We ran r2SCAN+rVV10 on the band of the symmetric C-H stretch of CH3 bonded to C (2 modes per cell) at the reacting site after the step O-H* + Hf(MeCp)2Me(OMe) → O-Hf(MeCp)2(OMe)* + CH4 on hydroxylated α-Al2O3(0001), with 15.3 bridging OH per nm² (1.4 nm² cell) (remark: such values missed their lab check in r2SCAN+rVV10; the product may have lower forms) and found that its harmonic wavenumber (intensity-weighted mean) is 2998 cm-1, its anharmonic wavenumber (Morse estimate) is 2867 cm-1 and its harmonic wavenumber with D in place of H is 2156 cm-1.